{"formula": "O-modified H:Si0.5Ge0.5(100)-(2×1) (6.5 O adsorbed per nm², initially one H per dimer atom)", "case": "surface unit cell of 1.23 nm²", "xc": "r2SCAN+rVV10", "remark": "a rebuilt layer, which a real surface needn't reach; one random arrangement of the alloy; this method missed its lab check on level shifts", "shift of the vacuum level from the unmodified surface (against the potential deep in the slab) [eV]": 0.15}
{"formula": "CuAu-ordered Ga0.5Al0.5As", "case": "Si in an interstitial position (Si_i), alloy with ordered site occupancies", "xc": "DFT (r2SCAN)", "remark": "the spin is unsure; a lower state may be missing; the guest may have taken a host atom's site", "unpaired electrons (charge +4)": 0.0}
{"formula": "(111)-oriented TiN with one NH on every N site of the next growth layer", "case": "surface N atom (bonded to 2 H and 3 Ti; donating 2 H bonds to N; 0.2 Å above the adsorbate-free surface's top heavy atom) beside intact adsorbed CO, areal coverage of 1.08 per square nanometer", "xc": "r2SCAN on r2SCAN+rVV10 geometries", "remark": "an idealized termination; a bond of the surface opens", "Bader charge of N (ground state) [e]": -1.46, "Bader charge of N (with the core hole, counting its charge) [e]": -1.36}
{"formula": "germanium-doped GaSb (F-43m) with a dopant concentration of 5.5×10²⁰ atoms/cm³ (3.12% of the gallium replaced)", "case": "without spin-orbit coupling, r2SCAN+rVV10 cell size and shape kept as before doping, periodically spaced neutral dopants", "xc": "TASK on r2SCAN geometries", "remark": "not checked against measurements", "Fermi level above the conduction band edge (undoped host with as many electrons in rigid bands) [eV]": 0.546, "density of states at the Fermi level (undoped host with as many electrons in rigid bands) [per eV per cm³]": 2.8e+21}
{"formula": "gaseous MoCl5(thf)⁺", "case": "singlet, cation of: pentachloro(tetrahydrofuran)molybdenum", "xc": "PBE0-D3(BJ)//ωB97X-D3(BJ)", "electronic energy of the triplet relative to the singlet [eV]": 0.68}
{"formula": "gaseous Cu(nacnac)(C2H4)", "case": "name: (N,N'-dimethyl-2,4-pentanediiminato)(ethylene)copper", "xc": "B2GP-PLYP-D3(BJ)//ωB97X-D3(BJ)", "remark": "not checked against measurements; spin-contaminated", "vertical ionization energy [eV]": 6.78, "adiabatic ionization energy [eV]": 6.68}
{"formula": "bare tetragonal SrTiO3(001), TiO2-ended", "case": "ordered monolayer of the amine C10H6F17N (R-NH2 → RNH2*, R = 1H,1H,2H,2H-perfluorodecyl), 3.3 × 10¹⁴ molecules/cm², 1 per cell", "xc": "rev-vdW-DF2", "remark": "this kind of calculation missed its lab check; such tilts were far too large", "tilt of the tails from the surface normal [degrees]": 40}
{"formula": "zinc blende AlN with C on 4.17% of the anion sites and O on 4.17% of the anion sites", "case": "Al48C2N44O2 supercell, zero stress", "xc": "DFT (LDA)", "remark": "not checked against measurements", "energy relative to the wurtzite phase [meV per formula unit]": 45.7}